Simulation summary

Q: What does r2SCAN+rVV10 give for the band of the O-H stretch of hydrogen-bonded OH bonded to two Hf (the higher in wavenumber of 2 such; one mode per cell) at the reacting site after the step O-H* + Hf(OMe)4 → O-Hf(OMe)3* + MeOH on HfO$_{2}$(-111) (monoclinic, hydroxylated, terminal OH 2.3/nm², bridging OH 2.3/nm²) (cell covering 1.3 square nanometres) (remark: such values missed their lab check in r2SCAN+rVV10; the product may have lower forms)?
A: The harmonic frequency is 3475 cm⁻¹ and the ω$_{harm}$ (D in place of H) is 2531 cm⁻¹.